DFT results

| Crystal | Case | Functional | Remark | Result |
|---|---|---|---|---|
| hydroxylated α-cristobalite SiO2(101) (single silanols, 4.9 OH/nm²) | reaction O-W(NtBu)2(NMe2)* + NH2 → O-W(NtBu)2(NMeCH2)* + NH3 (hydrogen abstraction by a radical; following O-H* + W(NtBu)2(NMe2)2 → O-W(NtBu)2(NMe2)* + HNMe2; the grafted W is bonded to one O of the surface), simulation box cross-sectional area: 1.63 nm2 | r²SCAN+rVV10 | not checked against measurements; no other adsorption site was searched | adsorption energy before reaction (negative if bound) -0.19 eV |
| CuCl(110) | ligand transfer Cl* + HBr → Br* + HCl, which hands Br to a top Cu atom (originally bonded to 3 Cl), periodic surface cell, 1.60 nm² in area | r²SCAN+rVV10 | not checked against measurements; the whole slab distorted, so it may not be the real surface | adsorption energy before reaction (negative if bound) -0.39 eV; reaction energy (from the separated reactants to the separated products) -0.24 eV; reaction energy (from the separated reactants to the adsorbed products, before desorption) -0.62 eV; desorption energy of the gaseous product 0.38 eV |
| Ge(111) surface with each topmost Ge atom bonded to one H atom | etch step (*Ge)SiHCl2 + H2O(g) → *GeH + SiHCl2(OH)(g) (H2O breaking the last Si-Ge back bond), simulation box with 1.25 nm² in-plane area | HSE06-D3(BJ)//r²SCAN+rVV10 | not checked against measurements | adsorption energy before reaction (negative if bound) -0.19 eV; reaction energy (from the separated reactants to the separated products) -0.29 eV; reaction energy (from the separated reactants to the adsorbed products, before desorption) -0.61 eV; desorption energy of the gaseous product 0.33 eV |
| (100) silicon with a 2×1 dimer reconstruction and every dimer atom singly Cl-terminated | etch step (*Si)2(*SiCl)SiCl + HCl(g) → (*Si)2SiCl2 + *SiHCl (HCl breaking the Si-Si dimer bond; doped with As; As in place of a subsurface Si, two bonds from the site), simulation box with 1.18 nm² in-plane area | RPBE//r²SCAN+rVV10 | not checked against measurements; a state is metallic, and so sensitive to the k-mesh | adsorption energy before reaction (negative if bound) 0.05 eV |
| bare GaAs(111)B surface in its (2×2) phase | reaction Zn(CH3)2(g) → ZnCH3* + CH3* (dissociative adsorption) at two atoms of one trimer (bare As and bare As), slab model with a 1.66 nm² lateral cell | r²SCAN+rVV10 | not checked against measurements | adsorption energy before reaction (negative if bound) -0.37 eV; reaction energy (from the separated reactants to the product) -0.86 eV |
| LiF(100) | ligand transfer F* + BCl3 → Cl* + BFCl2, which hands Cl to a top Li atom (originally bonded to 5 F), 1.18 nm² cell | rev-vdW-DF2//r²SCAN+rVV10 | not checked against measurements | adsorption energy before reaction (negative if bound) -0.61 eV; reaction energy (from the separated reactants to the separated products) -0.19 eV; reaction energy (from the separated reactants to the adsorbed products, before desorption) -0.42 eV; desorption energy of the gaseous product 0.23 eV |
| β-Si3N4(0001) terminated with 6.0 NH2 and 6.0 NH groups per nm² | reaction N-H* + B(OEt)3 → N-B(OEt)2* + EtOH (first ligand exchange), simulation box cross-sectional area: 1.50 nm2 | HSE06-D3(BJ)//r²SCAN+rVV10 | not checked against measurements | adsorption energy before reaction (negative if bound) -0.78 eV; reaction energy (from the separated reactants to the separated products) -0.01 eV; reaction energy (from the separated reactants to the separated products, at the best site found) -0.12 eV; reaction energy (from the separated reactants to the adsorbed products, before desorption) -0.45 eV; desorption energy of the gaseous product 0.44 eV |
| β-ZrF4 (-111) facet | ligand transfer F* + SiCl2(CH3)2 → Cl* + SiFCl(CH3)2, which hands Cl to a top Zr atom (originally bonded to 6 F), periodic surface cell, 1.80 nm² in area | ωB97M-V//r²SCAN+rVV10 | not checked against measurements | adsorption energy before reaction (negative if bound) -0.72 eV; reaction energy (from the separated reactants to the separated products) -0.16 eV; reaction energy (from the separated reactants to the adsorbed products, before desorption) -0.71 eV; desorption energy of the gaseous product 0.55 eV |